First-principles data

According to r2SCAN+rVV10, anatase TiO₂ (101) (bulk I41/amd, free-standing slab, 3 cation layers) (uncovered surfaces) (remark: this method missed its lab check) has an interlayer relaxation between cation layers 1 and 2 relative to the bulk (numbered from the surface, averaged over both faces) of -0.2 %.
At the r2SCAN+rVV10 level, a Pca2_1 Hf₀.₅Zr₀.₅O₂ (011) slab in vacuum (8 cation layers) (polar axis: c, ordering: alternate Hf/Zr planes, positive-face adsorbate: Cl⁻, negative-face adsorbate: H⁺, coverage: 1 of each per 37 Å² cell) (remark: not checked against measurements) shows a (d_1,2 − d_bulk)/d_bulk for cation planes numbered from the +P face of -21.3 %, a (d_2,3 − d_bulk)/d_bulk for cation planes numbered from the +P face of 9.8 %, a (d_3,4 − d_bulk)/d_bulk for cation planes numbered from the +P face of -3.0 %, a (d_4,5 − d_bulk)/d_bulk for cation planes numbered from the +P face of 2.5 %, a (d_5,6 − d_bulk)/d_bulk for cation planes numbered from the +P face of -2.3 % and a (d_6,7 − d_bulk)/d_bulk for cation planes numbered from the +P face of 4.5 %.
At the r2SCAN+rVV10 level, a free-standing (010) film of 8 cation layers cut from monoclinic (P21/c) HfO2 (bare) (remark: this method missed its lab check) shows an interlayer relaxation between cation layers 1 and 2 relative to the bulk (numbered from the surface, averaged over both faces) of -8.1 %, an interlayer relaxation between cation layers 2 and 3 relative to the bulk (numbered from the surface, averaged over both faces) of 1.6 %, an interlayer relaxation between cation layers 3 and 4 relative to the bulk (numbered from the surface, averaged over both faces) of -0.5 % and an interlayer relaxation between cation layers 4 and 5 relative to the bulk (numbered from the surface, averaged over both faces) of 0.4 %.
According to r2SCAN+rVV10, an antipolar o-ZrO₂ (100) film (Pbca, freestanding, 6 cation layers thick) (hkl in the 10.1 × 5.3 × 5.1 Å cell setting, 3 H₂O/27 Å² adsorbed on each face) (remark: not checked against measurements) has an interlayer relaxation between cation layers 1 and 2 relative to the bulk (numbered from the surface, averaged over both faces) of -0.4 %, an interlayer relaxation between cation layers 2 and 3 relative to the bulk (numbered from the surface, averaged over both faces) of -0.1 % and an interlayer relaxation between cation layers 3 and 4 relative to the bulk (numbered from the surface, averaged over both faces) of 0.1 %.